wurtzite ZnO, Cu-on-Zn substitution adjacent to a Na-on-Zn substitution, charge -1, spin 1/2, about Cs symmetry, nucleus: Cu with 4 O at 1.86 to 2.00 Å, part of the defect and with the most spin by HSE (remark: not checked against measurements) -> copper-63 quadrupolar coupling constant 120 MHz, EFG asymmetry (V$_{xx}$ − V$_{yy}$)/V$_{zz}$ 0.84